DFT results

| Crystal | Symmetry | Case | Functional | Remark | Result |
|---|---|---|---|---|---|
| MnCo5Ga2 intermetallic | No. 139 | - | r2SCAN | doubtful: it includes the strain energy of another functional's geometry | E_form -0.17 eV atom⁻¹ |
| Hf4CrN4 | I4/m | on the lattice of Hf4TiN4 | r2SCAN | - | average nearest-neighbor distance 2.170 angstrom; mean Cr-site bond distance (CN = 4) 2.185 angstrom |